Relaxed structures from a DFT study of interstitial H near the interface of amorphous Al2O3 on SnO(001)

They can include metastable forms and reference structures, such as a clean host or a free molecule. Learned potentials proposed many of the starting structures, and made any amorphous part.

A periodic cell (Al50HO123Sn48, charge -1), relaxed in r2SCAN+rVV10:
222
Lattice="10.7281 0 0 0 10.7281 0 0 0 28.4067" pbc="T T T"
Sn 9.999 4.719 1.636
Sn 7.199 7.368 1.642
Sn 9.768 10.092 1.645
Sn 7.139 1.95 1.657
Sn 1.806 1.991 1.702
Sn 4.576 4.596 1.666
Sn 1.884 7.4 1.838
Sn 4.367 9.958 1.844
O 8.597 3.366 2.705
O 5.719 0.57 2.842
O 0.365 0.715 2.839
O 5.961 5.935 2.801
O 3.28 5.978 2.829
O 8.645 6.05 2.783
O 0.412 8.774 2.809
O 8.386 0.702 2.94
O 3.228 3.298 2.898
O 5.908 3.252 2.93
O 0.539 3.397 2.922
O 0.611 6.087 2.921
O 5.783 8.608 2.868
O 8.467 8.735 2.874
O 3.026 0.626 2.963
O 3.087 8.638 3.157
Sn 7.297 4.649 3.932
Sn 4.492 1.956 4.042
Sn 9.822 2.049 3.976
Sn 1.908 4.66 4.029
Sn 9.862 7.397 3.976
Sn 7.119 10.024 4.016
Sn 4.573 7.246 4.053
Sn 1.669 10.075 4.075
Sn 1.813 1.922 6.523
Sn 7.171 1.911 6.515
Sn 4.597 4.566 6.521
Sn 9.962 4.618 6.507
Sn 1.858 7.287 6.521
Sn 7.222 7.28 6.515
Sn 4.427 9.932 6.526
Sn 9.789 9.977 6.518
O 5.76 0.544 7.631
O 0.399 0.594 7.642
O 8.597 3.268 7.612
O 3.267 5.917 7.636
O 8.631 5.953 7.649
O 0.431 8.637 7.622
O 5.8 8.592 7.642
O 3.076 0.552 7.698
O 8.437 0.589 7.721
O 3.23 3.234 7.656
O 5.913 3.226 7.747
O 0.543 3.276 7.72
O 5.954 5.909 7.684
O 0.592 5.958 7.705
O 8.485 8.63 7.732
O 3.122 8.597 7.762
Sn 4.497 1.881 8.824
Sn 9.856 1.926 8.805
Sn 1.916 4.596 8.814
Sn 7.285 4.588 8.809
Sn 4.542 7.244 8.818
Sn 9.903 7.287 8.815
Sn 1.744 9.956 8.82
Sn 7.108 9.953 8.822
Sn 1.829 1.8 11.292
Sn 4.668 4.508 11.312
Sn 9.986 4.465 11.26
Sn 1.944 7.224 11.319
Sn 7.168 7.23 11.319
Sn 9.766 9.936 11.308
Sn 7.161 1.834 11.357
Sn 4.404 9.875 11.404
O 0.361 0.52 12.385
O 3.291 3.139 12.352
O 8.627 3.177 12.407
O 0.638 5.868 12.439
O 3.324 5.851 12.406
O 8.675 5.861 12.355
O 0.409 8.543 12.386
O 5.731 0.501 12.491
O 8.4 0.475 12.528
O 0.585 3.172 12.479
O 6.008 5.853 12.502
O 5.796 8.551 12.49
O 3.041 0.486 12.558
O 5.944 3.181 12.593
O 8.48 8.517 12.585
O 3.101 8.525 12.661
Sn 9.92 7.173 13.384
Sn 1.991 4.465 13.55
Sn 4.479 1.856 13.689
Sn 9.889 1.865 13.652
Sn 7.326 4.519 13.651
Sn 4.544 7.163 13.724
Sn 1.703 9.91 13.7
Sn 7.092 9.897 13.682
O 10.452 4.553 15.623
Al 10.379 6.518 15.918
O 1.486 6.249 16.057
O 3.07 8.778 16.369
Al 1.328 4.528 16.561
O 0.079 8.195 16.669
O 8.906 6.048 16.915
O 2.555 3.466 17.006
Al 1.869 7.708 16.963
Al 9.489 4.365 17.109
O 0.492 1.649 17.328
O 8.858 0.044 17.351
Al 3.839 9.786 17.542
O 8.591 2.96 17.606
O 5.753 3.992 17.639
Al 9.843 9.287 17.665
O 3.33 0.694 17.834
Al 2.133 2 17.814
Al 9.652 1.517 17.973
O 8.283 8.532 17.992
O 5.618 9.388 17.95
O 0.24 4.715 18.052
Al 7.3 10.208 18.228
Al 6.906 2.951 18.386
Al 8.311 6.834 18.386
O 4.292 6.64 18.452
O 1.683 7.077 18.644
O 6.671 1.213 18.721
O 6.688 6.607 18.83
Al 5.461 7.869 18.931
Al 5.668 5.116 18.98
O 3.021 9.291 19.039
O 10.7 9.425 19.214
Al 0.442 5.908 19.389
O 9.403 6.183 19.596
O 9.529 1.214 19.683
O 2.155 1.928 19.659
Al 3.175 6.118 19.686
Al 2.971 0.259 19.798
O 7 4.081 19.784
Al 1.569 8.559 19.925
O 7.632 10.111 20.019
O 1.823 4.979 20.19
O 4.521 5.136 20.422
Al 6.394 0.766 20.52
Al 9.548 10.076 20.492
O 4.505 0.625 20.593
O 5.622 8.326 20.657
Al 1.984 3.26 20.827
O 0.502 7.284 20.766
O 2.944 7.336 21.01
O 1.955 9.964 21.06
Al 9.768 1.945 21.251
O 8.886 8.475 21.314
O 6.192 2.306 21.444
Al 9.346 6.696 21.376
Al 7.139 8.978 21.513
O 0.483 2.999 21.646
Al 7.187 3.933 21.557
O 10.354 0.272 21.803
O 3.484 3.17 21.793
O 8.836 3.386 21.762
Al 4.557 1.797 21.937
O 7.777 5.855 21.868
Al 4.408 7.907 21.892
H 8.314 1.197 21.984
Al 1.436 6.456 22.081
O 6.493 10.542 22.134
Al 4.279 4.834 22.219
O 10.538 5.641 22.371
O 4.914 6.486 22.741
Al 2.088 9.509 22.737
Al 10.082 3.955 22.911
O 2.567 5.297 22.894
O 5.973 4.341 23.006
O 3.835 9.201 22.951
Al 6.665 6.345 23.15
O 6.868 8.199 23.079
O 1.46 7.878 23.224
Al 7.462 0.674 23.363
Al 10.518 0.533 23.531
O 4.314 1.093 23.529
O 10.387 2.263 23.94
O 1.401 10.633 23.873
O 7.258 2.264 24.122
O 8.95 10.622 24.065
O 9.101 4.42 24.349
Al 4.704 10.029 24.268
O 3.969 3.683 24.631
Al 2.624 4.825 24.619
Al 5.852 3.346 24.659
O 6.45 10.42 24.754
O 7.119 6.635 24.851
Al 1.438 7.452 24.927
Al 6.927 8.469 24.869
Al 3.703 1.84 25.073
O 1.044 4.283 25.179
O 5.134 8.437 25.252
Al 8.377 2.969 25.393
O 2.878 6.438 25.398
O 10.673 6.716 25.48
Al 0.448 2.522 25.56
O 3.603 10.61 25.586
O 2.071 1.84 25.706
Al 10.072 5.021 25.706
Al 1.682 0.002 25.787
O 1.417 8.91 25.815
Al 9.064 10.595 25.846
O 5.265 2.036 25.864
O 6.97 4.022 25.893
O 10.677 0.563 25.966
O 8.473 8.855 26.029
Al 6.325 0.732 26.322
Al 7.054 5.706 26.34
Al 4.327 7.208 26.265
O 8.026 1.189 26.401
O 9.834 3.32 26.455
Al 9.595 7.555 26.68
O 8.759 5.982 26.875
O 5.533 6.219 27
Al 3.912 9.983 27.296
O 3.432 8.234 27.417
O 5.538 10.524 27.542
Al 1.616 8.69 27.587
O 2.167 10.403 27.683
O 10.702 8.129 27.912

A periodic cell (Al50HO123Sn48, charge -1), relaxed in r2SCAN+rVV10:
222
Lattice="10.7281 0 0 0 10.7281 0 0 0 28.4067" pbc="T T T"
Sn 7.103 1.941 1.686
Sn 1.774 1.99 1.723
Sn 4.542 4.589 1.687
Sn 9.96 4.716 1.653
Sn 7.151 7.359 1.66
Sn 9.72 10.089 1.659
Sn 1.837 7.402 1.85
Sn 4.318 9.953 1.873
O 8.565 3.358 2.722
O 0.324 0.716 2.846
O 5.919 5.925 2.829
O 3.237 5.978 2.835
O 8.603 6.043 2.799
O 0.36 8.774 2.818
O 5.679 0.561 2.862
O 3.199 3.297 2.922
O 0.508 3.398 2.935
O 0.568 6.089 2.934
O 5.729 8.599 2.887
O 8.415 8.729 2.887
O 2.986 0.624 2.992
O 8.346 0.696 2.969
O 5.878 3.242 2.951
O 3.034 8.636 3.176
Sn 9.788 2.045 3.995
Sn 7.262 4.642 3.955
Sn 1.871 4.664 4.045
Sn 9.817 7.395 3.991
Sn 7.075 10.015 4.039
Sn 4.457 1.952 4.068
Sn 4.524 7.239 4.073
Sn 1.619 10.074 4.093
Sn 1.78 1.924 6.549
Sn 7.138 1.906 6.543
Sn 4.562 4.562 6.548
Sn 9.926 4.621 6.533
Sn 1.812 7.29 6.547
Sn 7.176 7.276 6.541
Sn 9.743 9.98 6.544
Sn 4.383 9.928 6.553
O 8.567 3.267 7.633
O 0.381 8.643 7.646
O 5.721 0.537 7.651
O 0.36 0.6 7.66
O 3.038 0.551 7.725
O 3.2 3.234 7.685
O 0.513 3.281 7.742
O 3.226 5.917 7.652
O 5.912 5.902 7.714
O 0.55 5.963 7.734
O 8.589 5.952 7.671
O 5.75 8.585 7.666
O 8.399 0.588 7.756
O 5.883 3.219 7.771
O 3.072 8.596 7.789
O 8.435 8.629 7.752
Sn 9.823 1.929 8.832
Sn 1.88 4.6 8.841
Sn 7.25 4.584 8.837
Sn 4.495 7.241 8.845
Sn 9.857 7.29 8.841
Sn 7.064 9.949 8.849
Sn 1.699 9.96 8.846
Sn 4.464 1.877 8.851
Sn 1.798 1.809 11.322
Sn 4.635 4.509 11.346
Sn 9.953 4.477 11.289
Sn 9.726 9.945 11.34
Sn 7.128 1.835 11.391
Sn 1.901 7.233 11.351
Sn 7.124 7.228 11.354
Sn 4.361 9.872 11.438
O 0.323 0.535 12.406
O 3.263 3.141 12.388
O 8.598 3.183 12.432
O 3.286 5.856 12.425
O 8.638 5.868 12.385
O 0.361 8.558 12.415
O 5.694 0.495 12.518
O 0.555 3.186 12.503
O 5.971 5.847 12.539
O 0.598 5.881 12.47
O 5.748 8.546 12.524
O 3.005 0.49 12.588
O 8.364 0.48 12.571
O 5.917 3.175 12.629
O 8.431 8.521 12.614
O 3.052 8.528 12.699
Sn 9.878 7.182 13.417
Sn 1.956 4.476 13.585
Sn 4.446 1.855 13.72
Sn 9.859 1.876 13.678
Sn 7.294 4.521 13.687
Sn 1.662 9.92 13.736
Sn 7.05 9.896 13.714
Sn 4.498 7.162 13.762
O 10.437 4.606 15.69
Al 10.377 6.554 15.954
O 1.484 6.264 16.109
O 3.056 8.795 16.363
Al 1.31 4.557 16.635
O 0.099 8.24 16.639
O 2.563 3.504 17.022
O 8.942 6.131 17.019
Al 1.868 7.731 16.991
O 8.852 0.07 17.218
O 0.538 1.632 17.239
Al 9.481 4.445 17.182
O 8.596 2.987 17.509
Al 3.832 9.8 17.529
O 5.787 4.089 17.595
Al 9.845 9.326 17.604
O 3.379 0.72 17.799
Al 9.663 1.544 17.8
Al 2.166 2 17.766
O 5.61 9.414 17.902
O 8.29 8.586 17.972
O 0.238 4.705 18.142
Al 7.28 10.253 18.105
Al 6.921 2.999 18.293
O 4.307 6.726 18.438
Al 8.37 6.918 18.526
O 6.624 1.27 18.575
O 1.661 7.114 18.678
O 6.72 6.665 18.883
Al 5.493 7.923 18.923
Al 5.737 5.157 18.977
O 2.986 9.342 19.038
O 10.694 9.474 19.164
O 9.537 1.256 19.516
Al 0.434 5.929 19.489
O 2.185 1.936 19.615
O 7.086 4.085 19.725
Al 3.215 6.168 19.673
O 9.432 6.223 19.716
Al 2.983 0.279 19.8
Al 1.53 8.599 19.925
O 7.58 10.222 19.885
O 1.892 5.015 20.191
Al 6.383 0.826 20.378
O 4.566 5.148 20.379
Al 9.45 10.09 20.361
O 4.535 0.602 20.606
O 5.628 8.435 20.643
Al 2.078 3.292 20.767
O 0.548 7.34 20.851
Al 9.944 2.014 20.999
O 3.007 7.353 21.018
O 8.802 8.521 21.057
O 1.893 10.011 21.076
O 6.224 2.327 21.334
Al 7.245 3.918 21.518
Al 7.159 9.052 21.463
O 0.574 2.955 21.551
Al 9.415 6.801 21.645
O 10.005 0.387 21.753
O 8.832 3.128 21.788
O 3.541 3.158 21.758
Al 4.626 1.806 21.937
O 7.804 5.726 21.873
Al 4.465 7.916 21.891
Al 1.507 6.408 22.084
O 6.818 10.72 22.063
Al 4.346 4.831 22.182
O 10.693 5.444 22.257
O 5.008 6.476 22.684
Al 2.097 9.457 22.727
Al 10.121 3.859 22.877
O 2.672 5.277 22.901
O 3.864 9.221 22.934
O 5.945 4.241 22.983
O 6.828 8.276 23.037
Al 6.749 6.388 23.104
H 9.416 7.418 23.172
O 1.571 7.816 23.247
Al 10.486 0.553 23.447
O 4.397 1.083 23.532
Al 7.389 0.603 23.575
O 1.331 10.587 23.817
O 10.491 2.259 23.902
O 7.295 2.251 24.105
O 8.952 10.678 24.096
O 9.139 4.383 24.307
Al 4.68 9.971 24.318
Al 5.851 3.331 24.637
Al 2.664 4.802 24.621
O 3.983 3.64 24.677
O 7.113 6.634 24.82
O 6.425 10.387 24.797
Al 1.469 7.423 24.94
Al 6.949 8.442 24.856
Al 3.732 1.819 25.079
O 1.083 4.259 25.186
O 5.142 8.407 25.255
Al 8.388 2.99 25.38
O 2.91 6.409 25.417
O 0.013 6.675 25.545
Al 0.478 2.507 25.55
O 3.593 10.586 25.593
O 2.09 1.802 25.678
Al 10.11 5.002 25.668
O 1.419 8.899 25.809
Al 1.667 10.713 25.776
O 5.299 2.005 25.872
O 6.975 4.019 25.86
Al 9.1 10.587 25.882
O 10.691 0.573 26.006
O 8.481 8.85 26.014
Al 7.061 5.703 26.312
Al 4.335 7.187 26.285
Al 6.325 0.715 26.404
O 8.022 1.156 26.419
O 9.846 3.304 26.427
Al 9.604 7.537 26.659
O 8.759 5.97 26.837
O 5.559 6.215 27.007
Al 3.885 9.966 27.327
O 3.421 8.216 27.424
Al 1.595 8.681 27.588
O 5.513 10.493 27.58
O 2.15 10.39 27.687
O 10.671 8.156 27.908

A periodic cell (Al50HO123Sn48, charge -1), relaxed in r2SCAN+rVV10:
222
Lattice="10.7281 0 0 0 10.7281 0 0 0 28.4067" pbc="T T T"
Sn 10.088 4.553 1.748
Sn 7.353 7.2 1.738
Sn 9.944 9.929 1.741
Sn 1.885 1.828 1.822
Sn 7.224 1.81 1.754
Sn 4.654 4.445 1.814
Sn 2.063 7.168 1.878
Sn 4.489 9.78 1.913
O 8.655 3.212 2.824
O 5.828 0.416 2.929
O 6.093 5.793 2.889
O 8.772 5.893 2.919
O 5.959 8.46 2.93
O 0.615 8.581 2.871
O 3.139 0.442 3.038
O 0.482 0.539 2.999
O 8.5 0.547 2.992
O 3.28 3.109 3.014
O 5.966 3.105 3.038
O 0.591 3.221 3.031
O 0.734 5.888 2.996
O 8.647 8.581 2.956
O 3.433 5.759 3.077
O 3.288 8.474 3.256
Sn 7.389 4.5 4.041
Sn 4.578 1.772 4.131
Sn 9.903 1.879 4.081
Sn 10.035 7.239 4.054
Sn 7.256 9.866 4.076
Sn 1.987 4.482 4.157
Sn 4.729 7.109 4.166
Sn 1.827 9.871 4.162
Sn 1.902 1.784 6.567
Sn 7.254 1.779 6.559
Sn 4.669 4.423 6.572
Sn 10.033 4.496 6.553
Sn 1.961 7.148 6.567
Sn 7.328 7.145 6.559
Sn 4.541 9.793 6.57
Sn 9.903 9.852 6.556
O 3.181 0.411 7.741
O 5.862 0.405 7.694
O 0.499 0.466 7.708
O 3.295 3.091 7.721
O 8.66 3.145 7.662
O 0.672 5.835 7.749
O 3.351 5.771 7.706
O 6.037 5.771 7.718
O 8.715 5.826 7.729
O 0.551 8.508 7.665
O 5.921 8.452 7.697
O 8.539 0.466 7.759
O 5.978 3.088 7.796
O 0.611 3.15 7.752
O 3.237 8.458 7.807
O 8.605 8.511 7.77
Sn 9.938 1.805 8.84
Sn 4.581 1.74 8.871
Sn 1.985 4.461 8.858
Sn 7.356 4.457 8.853
Sn 4.641 7.107 8.858
Sn 10.004 7.17 8.855
Sn 1.852 9.824 8.858
Sn 7.22 9.822 8.859
Sn 1.914 1.725 11.296
Sn 4.715 4.386 11.338
Sn 10.036 4.382 11.252
Sn 2.014 7.127 11.298
Sn 7.203 7.106 11.296
Sn 9.85 9.882 11.256
Sn 7.23 1.733 11.359
Sn 4.486 9.759 11.401
O 0.479 8.482 12.327
O 0.444 0.459 12.368
O 3.345 3.039 12.429
O 8.687 3.093 12.409
O 3.365 5.741 12.421
O 0.68 5.805 12.428
O 8.712 5.775 12.359
O 5.822 0.37 12.504
O 8.495 0.395 12.53
O 0.648 3.11 12.469
O 6.046 5.729 12.516
O 5.862 8.419 12.501
O 8.541 8.448 12.487
O 3.132 0.382 12.55
O 6.005 3.05 12.614
O 3.165 8.419 12.651
Sn 9.967 7.127 13.315
Sn 9.959 1.78 13.636
Sn 2.023 4.396 13.558
Sn 4.557 1.724 13.702
Sn 7.385 4.417 13.655
Sn 4.597 7.058 13.725
Sn 1.762 9.819 13.666
Sn 7.189 9.78 13.658
O 10.426 4.632 15.564
Al 10.342 6.604 15.852
O 1.45 6.343 16.011
O 3.014 8.893 16.343
Al 1.299 4.62 16.498
O 0.023 8.283 16.614
O 8.852 6.132 16.835
Al 1.814 7.81 16.901
O 2.53 3.594 17.017
Al 9.448 4.456 17.03
O 8.809 0.14 17.271
O 0.474 1.737 17.267
O 8.553 3.046 17.524
Al 3.778 9.897 17.513
O 5.721 4.115 17.56
Al 9.774 9.371 17.593
O 3.31 0.814 17.812
Al 2.106 2.106 17.768
Al 9.618 1.607 17.868
O 8.205 8.621 17.881
O 5.557 9.502 17.887
O 0.186 4.811 17.992
Al 7.239 10.304 18.119
Al 6.866 3.056 18.29
Al 8.247 6.927 18.294
O 4.234 6.802 18.385
O 6.617 1.319 18.631
O 1.614 7.207 18.589
O 6.636 6.714 18.801
Al 5.626 5.215 18.917
Al 5.424 7.993 18.878
O 2.935 9.43 19.019
O 10.59 9.52 19.166
Al 0.388 6.018 19.312
O 9.348 6.298 19.509
O 9.513 1.319 19.592
O 2.106 2.036 19.618
Al 3.121 6.267 19.613
O 6.977 4.167 19.703
Al 2.91 0.373 19.766
Al 1.479 8.674 19.873
O 7.576 10.203 19.903
O 1.782 5.11 20.103
O 4.451 5.233 20.317
Al 6.343 0.871 20.418
Al 9.433 10.18 20.432
O 4.468 0.674 20.584
O 5.561 8.512 20.591
Al 1.974 3.413 20.733
O 0.425 7.386 20.715
O 2.87 7.488 20.936
O 1.749 10.125 21.004
Al 9.877 2.108 21.084
O 6.135 2.398 21.334
Al 9.287 6.787 21.292
O 8.816 8.568 21.27
O 0.469 3.16 21.544
Al 7.141 3.978 21.473
Al 7.099 9.106 21.466
O 3.448 3.279 21.707
O 8.741 3.274 21.756
O 7.736 5.9 21.76
Al 4.343 8.057 21.826
O 9.899 0.489 21.861
Al 4.513 1.909 21.882
Al 1.35 6.564 22.033
O 6.813 0.066 22.065
Al 4.198 4.934 22.125
O 10.451 5.708 22.279
O 4.814 6.577 22.587
Al 1.955 9.632 22.672
O 2.492 5.404 22.803
O 3.72 9.389 22.818
Al 9.985 4.034 22.884
O 5.91 4.431 22.884
Al 6.549 6.364 22.982
O 6.662 8.295 22.966
O 1.375 7.989 23.175
O 4.203 1.223 23.463
Al 7.311 0.676 23.632
Al 10.352 0.676 23.598
O 1.252 0.027 23.798
O 10.334 2.428 23.859
O 7.213 2.38 24.062
Al 4.482 10.156 24.243
O 8.842 10.712 24.242
O 8.986 4.556 24.277
O 3.919 3.855 24.537
Al 2.539 4.97 24.541
Al 5.8 3.51 24.611
O 6.854 6.585 24.675
O 6.183 10.568 24.736
Al 6.554 8.383 24.767
Al 1.334 7.608 24.897
Al 3.643 2.022 25.006
O 0.94 4.449 25.049
O 4.798 8.508 25.065
Al 8.292 3.111 25.392
O 2.752 6.558 25.361
O 10.585 6.883 25.447
Al 0.392 2.714 25.492
O 3.482 0.054 25.576
O 2.029 2.043 25.636
Al 9.955 5.207 25.626
Al 1.602 0.187 25.771
O 5.2 2.199 25.792
O 1.343 9.079 25.784
O 10.656 0.883 25.886
O 6.9 4.162 25.87
H 7.401 8.683 26.04
Al 9.11 0.059 26.067
Al 4.183 7.316 26.234
Al 6.21 0.873 26.328
Al 6.977 5.879 26.281
O 7.915 1.353 26.383
O 9.766 3.502 26.387
O 8.686 6.17 26.804
O 5.444 6.383 26.93
Al 9.746 7.659 26.898
O 9.294 9.317 26.884
Al 3.811 10.152 27.3
O 3.385 8.391 27.401
Al 1.613 8.791 27.53
O 5.394 0.017 27.569
O 2.072 10.53 27.679
O 0.369 7.718 28.067

A periodic cell (Al50HO123Sn48, net moment 1 μB), relaxed in r2SCAN+rVV10:
222
Lattice="10.7281 0 0 0 10.7281 0 0 0 28.4067" pbc="T T T"
Sn 7.028 2.034 1.709
Sn 1.688 2.108 1.747
Sn 4.466 4.699 1.713
Sn 9.884 4.786 1.688
Sn 7.112 7.426 1.689
Sn 9.656 10.179 1.701
Sn 1.778 7.512 1.884
Sn 4.251 10.078 1.914
O 8.475 3.415 2.729
O 5.862 6.023 2.843
O 3.173 6.112 2.835
O 8.545 6.104 2.826
O 5.671 8.703 2.832
O 0.315 8.861 2.835
O 5.608 0.66 2.876
O 8.281 0.749 2.939
O 0.253 0.805 2.853
O 5.791 3.339 2.938
O 3.113 3.416 2.914
O 0.511 6.176 2.906
O 8.366 8.789 2.89
O 2.919 0.736 2.968
O 0.421 3.486 2.957
O 2.999 8.774 3.139
Sn 9.707 2.123 4.029
Sn 7.185 4.721 3.993
Sn 9.762 7.47 4.027
Sn 4.378 2.068 4.094
Sn 1.794 4.768 4.074
Sn 4.479 7.353 4.086
Sn 7.014 10.091 4.055
Sn 1.559 10.185 4.119
Sn 7.124 1.935 6.505
Sn 1.765 1.964 6.513
Sn 4.554 4.605 6.515
Sn 9.919 4.644 6.502
Sn 1.819 7.323 6.511
Sn 7.183 7.299 6.508
Sn 4.385 9.969 6.513
Sn 9.744 10.005 6.507
O 0.352 0.627 7.625
O 5.714 0.573 7.626
O 3.183 3.275 7.634
O 8.547 3.286 7.592
O 3.225 5.959 7.625
O 8.589 5.972 7.64
O 5.762 8.62 7.615
O 0.392 8.672 7.604
O 3.027 0.593 7.675
O 8.392 0.608 7.701
O 0.493 3.308 7.711
O 5.864 3.257 7.722
O 5.912 5.937 7.676
O 0.55 5.989 7.685
O 3.086 8.637 7.743
O 8.446 8.65 7.707
Sn 4.447 1.916 8.816
Sn 9.806 1.95 8.798
Sn 1.871 4.631 8.812
Sn 7.241 4.609 8.805
Sn 4.503 7.282 8.81
Sn 9.863 7.316 8.807
Sn 1.701 9.992 8.806
Sn 7.064 9.976 8.811
Sn 1.86 1.772 11.208
Sn 10.011 4.426 11.194
Sn 4.689 4.467 11.238
Sn 1.973 7.165 11.228
Sn 7.201 7.186 11.234
Sn 9.807 9.906 11.21
Sn 7.195 1.801 11.27
Sn 4.456 9.84 11.292
O 0.404 0.477 12.332
O 3.307 3.104 12.317
O 8.698 5.825 12.316
O 0.447 8.508 12.309
O 5.775 0.461 12.427
O 0.61 3.138 12.433
O 8.651 3.143 12.358
O 0.668 5.829 12.413
O 3.338 5.795 12.368
O 6.025 5.823 12.447
O 5.84 8.519 12.414
O 3.084 0.449 12.468
O 8.444 0.446 12.46
O 5.965 3.143 12.527
O 3.145 8.482 12.544
O 8.519 8.486 12.514
Sn 9.951 7.151 13.298
Sn 2.019 4.418 13.477
Sn 4.515 1.798 13.604
Sn 9.909 1.812 13.57
Sn 7.343 4.479 13.578
Sn 4.582 7.136 13.625
Sn 1.748 9.867 13.579
Sn 7.132 9.861 13.595
O 10.507 4.548 15.58
Al 10.425 6.51 15.817
O 1.532 6.248 16.029
Al 1.418 4.508 16.441
O 3.117 8.791 16.441
O 0.125 8.18 16.652
O 8.966 6.047 16.884
Al 1.899 7.704 16.911
O 2.627 3.5 17.067
Al 9.564 4.373 17.053
O 8.916 0.053 17.32
O 0.602 1.599 17.322
O 8.669 2.967 17.584
Al 9.899 9.289 17.604
Al 3.893 9.784 17.589
O 5.838 4.052 17.664
Al 2.217 2.012 17.818
O 3.409 0.696 17.926
Al 9.735 1.526 17.881
O 0.315 4.684 18.012
O 8.337 8.541 17.961
O 5.683 9.412 17.999
Al 7.363 10.216 18.158
Al 6.992 2.983 18.348
Al 8.386 6.837 18.339
O 4.413 6.671 18.491
O 1.765 7.09 18.632
O 6.729 1.241 18.699
O 6.8 6.646 18.94
Al 5.764 5.153 19.01
Al 5.562 7.901 18.971
O 3.113 9.296 19.131
O 0.012 9.422 19.186
Al 0.524 5.885 19.309
O 9.646 1.226 19.615
O 9.483 6.171 19.554
O 2.213 1.939 19.696
Al 3.244 6.145 19.66
Al 3.028 0.273 19.812
O 7.104 4.071 19.797
Al 1.596 8.565 19.902
O 7.713 10.13 19.959
O 1.905 5.001 20.185
O 4.594 5.159 20.437
Al 9.599 10.117 20.42
Al 6.42 0.799 20.453
O 4.57 0.59 20.661
O 5.711 8.39 20.733
Al 2.117 3.304 20.815
O 0.555 7.265 20.758
O 2.999 7.33 21.023
Al 10.029 2.015 21.099
O 1.88 9.984 21.076
Al 9.459 6.657 21.314
O 8.964 8.463 21.303
O 6.252 2.294 21.444
Al 7.254 9.046 21.421
Al 7.276 3.85 21.545
O 0.613 3.044 21.647
O 8.877 3.145 21.816
O 3.589 3.183 21.812
O 10.061 0.39 21.859
O 7.902 5.803 21.901
Al 4.43 7.918 21.887
Al 4.621 1.788 21.984
Al 1.498 6.426 22.062
O 6.823 10.652 22.101
Al 4.359 4.868 22.212
O 10.6 5.578 22.347
O 5.084 6.55 22.728
Al 2.082 9.481 22.739
Al 10.124 3.902 22.941
O 2.679 5.317 22.895
O 3.857 9.216 22.947
O 6.042 4.339 23.027
Al 6.757 6.126 23.197
O 1.485 7.841 23.227
O 7.267 8.302 23.174
H 8.243 8.275 23.189
Al 10.486 0.545 23.592
Al 7.364 0.564 23.626
O 4.378 1.071 23.575
O 1.367 10.609 23.847
O 10.423 2.273 23.945
O 7.26 2.232 24.115
O 8.924 10.607 24.132
O 9.074 4.403 24.32
Al 4.622 9.976 24.379
Al 2.648 4.809 24.619
Al 5.84 3.303 24.709
O 3.993 3.651 24.655
O 6.386 10.355 24.831
O 7.117 6.615 24.857
Al 1.417 7.437 24.944
Al 3.712 1.8 25.129
O 1.036 4.284 25.114
Al 6.877 8.424 25.052
O 5.089 8.358 25.195
Al 8.382 2.951 25.406
O 2.852 6.413 25.415
O 10.626 6.715 25.445
Al 0.469 2.533 25.568
O 2.069 1.829 25.712
Al 10.05 5.019 25.687
O 3.586 10.611 25.667
O 1.417 8.89 25.831
O 10.671 0.558 25.933
O 5.278 2.007 25.918
O 6.973 3.996 25.891
Al 9.077 10.562 25.938
Al 1.677 10.703 25.854
O 8.424 8.828 26.064
Al 4.271 7.192 26.304
O 8.013 1.168 26.397
O 9.839 3.317 26.431
Al 7.04 5.671 26.372
Al 6.311 0.72 26.459
Al 9.565 7.516 26.704
O 8.746 5.94 26.847
O 5.518 6.213 26.959
O 3.412 8.232 27.439
Al 3.868 9.986 27.499
O 5.555 10.393 27.549
Al 1.579 8.661 27.653
O 2.094 10.393 27.699
O 10.644 8.142 27.881
